When interstitial H in amorphous In-Ta oxide (In:Ta = 5:1) (mean over sites) is calculated with HSE06 (relaxed in HSE06) (remark: a learned potential made the glass; probably too shallow; leaves out levels buried in the valence band, so may be too shallow), the position of the filled H Kohn–Sham state relative to the CBM at charge -1 is -2.33 eV.